Computed values

r²SCAN on PBEsol geometries run on Mo (Im-3m), randomly placed Mg atoms on Mo sites, 6.0 per 100 lattice sites finished: density of states at the Fermi level = 0.53 states/(eV atom)
PBEsol ΔSCF on r²SCAN+rVV10 geometries run on Co(0001) (clean surface), O atom (in C11H10Co2O5; bonded to C, and to Co of the surface; one of 3 alike) of the adsorbed product of the step CCTBA → CO* + C11H10Co2O5* (CCTBA dissociates at its Co-C bond), adsorption density 1.19 nm⁻² (remark: its lab check passed, but had no case like this; the product may have lower forms) finished: core-level O 1s binding energy (from the Fermi level, calibrated to one measured line) = 531.15 eV
HSE06 on r²SCAN geometries run on amorphous Ga-Zn oxide (Ga:Zn = 1:1), Ga atom (neighbours O at 1.86, 1.89, 1.91, 1.91 and 2.28 Å; nearest metal Zn at 2.99 Å; 2.0 Å from the defect) at an O vacancy (charge +2; the missing O was bonded to 2 Ga and 1 Zn; nearest metals Zn at 1.8 Å, Ga at 2.0 Å, Ga at 2.4 Å, Ga at 3.0 Å and Zn at 3.2 Å) (remark: such values missed their lab check; a learned potential made the glass) finished: quadrupole coupling C_Q of ⁷¹Ga = -21.7 MHz, field-gradient asymmetry η = 0.32
rev-vdW-DF2 run on hydroxylated (101) face of α-cristobalite SiO2 with 4.9 OH nm⁻² present as single silanols, band of the bend of OH bonded to Si (mixed with the Si-O stretch of OH bonded to Si; one mode per cell) at the reacting site after the step O-MoCl3(OH)* + H2O → O-MoCl2(OH)2* + HCl (earlier: MoCl5 binds at O-H and loses Cl as HCl, then H2O replaces the grafted group's Cl with OH, releasing HCl), lateral cell size 1.6 nm² (remark: not checked against measurements; the product may have lower forms) finished: infrared intensity (per cell, field normal to the surface) = 0.1 km/mol
r²SCAN molecular dynamics run on a-InGaZnO4 dosed with 1.7 HF per nm², starting from the bare surface, recoil ejection of F from the surface, 6.48 eV primary knock-on atom F, 0.36 Å deeper than the outermost atom, 1 F–Ga bond to the slab, directed along the normal toward vacuum, 1.16 nm² cell, 0 K, one simulation (remark: a learned potential made the glass) finished: force pulling the F back (at 6.85 fs) = 3.09 eV/Å, force pulling the F back (at 14.69 fs) = 2.66 eV/Å, force pulling the F back (at 23.61 fs) = 2.00 eV/Å, force pulling the F back (at 34.11 fs) = 1.11 eV/Å, force pulling the F back (at 46.11 fs) = 0.66 eV/Å, force pulling the F back (at 59.61 fs) = 0.37 eV/Å
binary-encounter-Bethe (BEB) theory on G0W0 levels//ωB97X-D3(BJ) run on gaseous RuOF, name: fluorooxoruthenium (remark: not checked against measurements; a ground state's spin is unsure) finished: peak total electron-impact ionization cross section = 8.32 Å², electron energy at the peak of the ionization cross section = 92 eV
a mean-field microkinetic model on r²SCAN+rVV10//rev-vdW-DF2 (worse than guessing on published processes) run on thermal ALD of Ir on Ir(211) from Ir(EtCp)(chd), then O2, then H2, doses: 10 Pa for 2 s then 100 Pa for 10 s then 100 Pa for 10 s, with 5 s purges, chd: 1,3-cyclohexadiene (remark: this model missed its lab check; every site acts as a step edge in the model; the precursor already loosens a ligand as it lands; the model has no sink for the precursor's carbon, so any that stays limits growth; no sign that the precursor is stable; near this end, a gap in growth may be false, as a full layer can jam in the model) finished: highest temperature of the ALD window (scanned from 50 to 400 °C) = 75 °C
r²SCAN+rVV10 run on otherwise H-covered diamond(001)-2×1, reaction H(g) + SiH2Cl* → SiH2* + HCl(g) (abstraction by a radical) at a surface C atom, neighbouring C site occupied by H, cell area 1.01 nm² finished: Bader charge of the reacting Si atom at the transition state = 2.44 e, Bader charge of the reacting Cl atom at the transition state = -0.51 e, Bader charge of the reacting H atom at the transition state = 0.09 e
r2SCAN run on dinickel silicide (Pnma, orthorhombic), Mg impurity, chemical-potential range limited by precipitation of the pure elements or by vacancies forming spontaneously, without other compounds as competing phases (remark: not checked against measurements; the whole cell distorts, so it may depend on the cell's size; this route is in doubt) finished: equilibrium activation energy of diffusion as an interstitial, from its most stable site (Ni-rich) = 5.66 eV, equilibrium activation energy of diffusion as an interstitial, from its most stable site (Si-rich) = 4.81 eV
r2SCAN run on wurtzite gallium nitride (P63mc, hexagonal), sodium dopant on a gallium site, charge +1, C3v symmetry, local vibrational mode: the highest of 3, 2-fold degenerate, in a phonon gap (remark: the ground state's spin is unsure) finished: share of the mode's kinetic energy (on an N 2.21 Å from the defect's Na, the highest in share of 3 such) = 0.31, share of the mode's kinetic energy (on an N 2.21 Å from the defect's Na, the 2nd highest in share of 3 such) = 0.25, share of the mode's kinetic energy (on an N 2.21 Å from the defect's Na, the 3rd highest in share of 3 such) = 0.20, share of the mode's kinetic energy (on the defect's Na) = 0.14
r²SCAN on HSE06 geometries run on zinc-blende indium phosphide, boron dopant on an indium site next to hydrogen at an interstitial site, S = 1/2 center, net charge 0, symmetry ~C3v (remark: this charge is never the stable one) finished: net spin on all the B atoms = 0.14 electrons, net spin on all the H atoms = 0.12 electrons, net spin on all the In atoms = 0.07 electrons, net spin on all the P atoms = 0.67 electrons
HSE06 on r²SCAN geometries run on amorphous In-Ga-O with In:Ga = 3:1, O atom (bonded to 3 In and 1 Ga; 3.06 Å from the defect) at interstitial H (charge +1; as a hydroxyl; nearest metals Ga at 2.4 Å, In at 2.6 Å, In at 2.7 Å, In at 3.4 Å and In at 3.6 Å) (remark: such values missed their lab check; a learned potential made the glass) finished: quadrupole coupling C_Q of ¹⁷O = 2.62 MHz